Task: estimate the DFT-PBEsol result for the (100) AlHf₂Si₂ surface [Immm, #71] (7.7 Å slab).
Answer: density of states within about 0.2 eV of the Fermi level 0.596 states/eV per atom

Q: What does rev-vdW-DF2 give for HfSc₂Mg [P4/mmm, #123]?
A: The density of states within about 0.2 eV of the Fermi level is 1.120 states/eV per atom and the mean Fermi velocity is 2.068 10⁵ m/s.

Task: estimate the hybrid DFT (HSE06) result for the (010) InMg₂Ca₈ surface [Imm2, #44] (8.8 Å slab).
Answer: density of states within about 0.2 eV of the Fermi level 0.686 states/eV per atom

Task: estimate the r2SCAN+SOC result for the (11-20) Al₆CuPt₃ surface [P3m1, #156] (6.3 Å slab) (remark: doubtful).
Answer: density of states within about 0.2 eV of the Fermi level 0.365 states/eV per atom

Q: What does DFT-PBEsol give for the (10-11) surface of Ti7Cr6 [R-3m] (4.1 Å film)?
A: The density of states within about 0.2 eV of the Fermi level is 1.692 states/eV per atom.

Q: What does DFT (r2SCAN) give for the (100) Ti₂Se surface [C2/m, #12] (13.7 Å slab)?
A: The density of states within about 0.2 eV of the Fermi level is 0.927 states/eV per atom.

Q: What does hybrid DFT (HSE06) give for the (100) PdRhFe surface [P4/nmm, #129] (5.4 Å slab)?
A: The density of states within about 0.2 eV of the Fermi level is 0.265 states/eV per atom, the spin polarisation near the Fermi level is -23.45 % and the largest spin moment on one atom is 3.581 μB.

Task: estimate the DFT-PBEsol result for the (001) AgHfSc surface [Pnma, #62] (18.1 Å slab).
Answer: density of states within about 0.2 eV of the Fermi level 1.505 states/eV per atom